Simulation summary

At the rev-vdW-DF2 level, the reaction Mo(PF3)6(g) + 6 H2O2(g) → Mo(s) + 6 POF3(g) + 6 H2O(g) (remark: this method missed its lab check, putting depositions too far uphill) shows a ΔE_rxn (electronic) of -19.65 eV, a thermodynamic driving force as ΔG of reaction at 200 °C, each gas at 1 bar of -23.13 eV, a thermodynamic driving force as ΔG of reaction at 300 °C, each gas at 1 bar of -23.80 eV and a thermodynamic driving force as ΔG of reaction at 400 °C, each gas at 1 bar of -24.44 eV.

At the rev-vdW-DF2 level, the reaction Ru(cymene)(tmm)(g) + 2 (CH3)3CNH2(g) → Ru(s) + 10 C2H4(g) + 2 HCN(g) (cymene: p-cymene, tmm: trimethylenemethane) (remark: this method missed its lab check, putting depositions too far uphill) shows a ΔE_rxn (electronic) of 10.39 eV, a thermodynamic driving force as ΔG of reaction at 200 °C, each gas at 1 bar of 2.35 eV, a thermodynamic driving force as ΔG of reaction at 300 °C, each gas at 1 bar of 0.86 eV and a thermodynamic driving force as ΔG of reaction at 400 °C, each gas at 1 bar of -0.61 eV.

At the RPBE//rev-vdW-DF2 level, the reaction Rh(EtCp)(cod)(g) + 39/2 HCHO(g) → Rh(s) + 39/2 CO(g) + 15 CH4(g) (cod: 1,5-cyclooctadiene) (remark: this method missed its lab check, putting depositions too far uphill) shows a ΔE_rxn (electronic) of -10.54 eV, a thermodynamic driving force as ΔG of reaction at 200 °C, each gas at 1 bar of -20.74 eV, a thermodynamic driving force as ΔG of reaction at 300 °C, each gas at 1 bar of -22.75 eV and a thermodynamic driving force as ΔG of reaction at 400 °C, each gas at 1 bar of -24.72 eV.